At the ωB97M-V//r²SCAN+rVV10 level, the reaction O-AlMe(OiPr)* + H2O + H2O → O-Al(OH)(OiPr)* + CH4 + H2O (co-reactant's ligand exchange; following O-H* + AlMe2(OiPr) → O-AlMe(OiPr)* + CH4; the grafted Al is bonded to one O and one OH of the surface) on α-cristobalite SiO2(101) with 4.9 single silanols per nm² (1.63 nm² cell) (remark: r2SCAN+rVV10 missed its lab check on barriers) shows an activation barrier from the adsorbed state of 1.29 eV, a TS energy vs. separated reactants of -0.23 eV and a reverse reaction barrier relative to the adsorbed product state of 1.84 eV.

At the HSE06-D3(BJ)//r²SCAN+rVV10 level, the etch step (*Si)2Si(OH)2 + H2O(g) → (*Si)Si(OH)3 + *SiH (H2O breaking the Si-Si back bond; once the site has reacted with 1 H2O) on slab of Si(111) whose top-layer atoms are each capped with one H (1.15 nm² cell) (remark: r2SCAN+rVV10 missed its lab check on barriers) shows an energy barrier from the adsorbed reactants to the transition state of 1.32 eV, an E_TS (relative to separated reactants) of 0.87 eV and an E_a (reverse) of 1.44 eV.